When the gas-phase dissociation PFCl2⁻ → PFCl + Cl⁻ is calculated with ωB97M-V//ωB97X-D3(BJ) (remark: not checked against measurements), the 0 K dissociation energy is 1.00 eV.
When the dissociation of GeH(SiH3)⁻ into Ge(SiH3) and H⁻ in the gas phase is calculated with ωB97M-V//ωB97X-D3(BJ) (remark: not checked against measurements), the 0 K dissociation energy is 3.64 eV.
We ran ωB97M-V//ωB97X-D3(BJ) on the cleavage of an isolated B(NH3)⁺ ion into NH3⁺ and a neutral boron atom (remark: not checked against measurements) and found that its 0 K dissociation energy is 4.89 eV.
When the gas-phase dissociation WOCl4(NCMe)⁺ → WCl4(NCMe)⁺ + O (NCMe: acetonitrile) is calculated with ωB97M-V//ωB97X-D3(BJ) (remark: not checked against measurements), the 0 K dissociation energy is 3.46 eV.
We ran ωB97M-V//ωB97X-D3(BJ) on the gas-phase dissociation Me2S2⁻ → SMe⁻ + SMe (parent molecule: dimethyl disulfide) (remark: not checked against measurements) and found that its 0 K dissociation energy is 1.02 eV.
When the gas-phase reaction GeCl2(OH2)⁻ (weakly bound complex) → GeCl2⁻ + H2O is calculated with ωB97M-V//ωB97X-D3(BJ) (remark: not checked against measurements), the 0 K dissociation energy is 0.44 eV.
When the gas-phase fragmentation of the rearranged CrO2Cl2⁺ cation to CrO2Cl⁺ and atomic chlorine is calculated with ωB97M-V//ωB97X-D3(BJ) (remark: not checked against measurements; unsure, as CCSD(T) disagrees; the double hybrid and the other functionals disagree), the 0 K dissociation energy is 2.35 eV.
We ran ωB97M-V//ωB97X-D3(BJ) on the gas-phase dissociation InMe2(NMe2)⁻ → InMe2⁻ + NMe2 (remark: not checked against measurements) and found that its 0 K dissociation energy is 1.76 eV.
We ran ωB97M-V//ωB97X-D3(BJ) on the gas-phase fragmentation of VS⁺ to S⁺ and neutral V (remark: not checked against measurements; spin-contaminated; a ground state's spin is unsure) and found that its 0 K dissociation energy is 6.94 eV.
We ran ωB97M-V//ωB97X-D3(BJ) on the gas-phase dissociation GeH2(AsH3)⁻ (rearranged) → GeH(AsH3) + H⁻ (remark: not checked against measurements) and found that its 0 K dissociation energy is 2.82 eV.
When the splitting of a free, rearranged CHF2O⁺ ion into neutral CHF2 and a singly charged oxygen cation (parent molecule: difluoromethoxy radical) is calculated with ωB97M-V//ωB97X-D3(BJ) (remark: not checked against measurements; unsure, as CCSD(T) disagrees), the 0 K dissociation energy is 10.81 eV.
When the gas-phase reaction YBr3⁻ → YBr2⁻ + Br is calculated with ωB97M-V//ωB97X-D3(BJ) (remark: not checked against measurements), the 0 K dissociation energy is 4.53 eV.
When the gas-phase dissociation MoCl4(OiPr)⁺ → MoCl3(OiPr)⁺ + Cl is calculated with ωB97M-V//ωB97X-D3(BJ) (remark: not checked against measurements; far from the other functionals; the ion is at best metastable), the 0 K dissociation energy is 1.55 eV.
When the gas-phase reaction BI2⁻ → BI⁻ + I is calculated with ωB97M-V//ωB97X-D3(BJ) (remark: not checked against measurements), the 0 K dissociation energy is 3.40 eV.
When the gas-phase dissociation InCl2(OEt)⁺ → InCl(OEt)⁺ + Cl is calculated with ωB97M-V//ωB97X-D3(BJ) (remark: not checked against measurements; the ion is at best metastable), the 0 K dissociation energy is 1.95 eV.
We ran ωB97M-V//ωB97X-D3(BJ) on the gas-phase dissociation InMe2(NMe3)⁺ → InMe(NMe3) + CH3⁺ (remark: not checked against measurements) and found that its 0 K dissociation energy is 6.16 eV.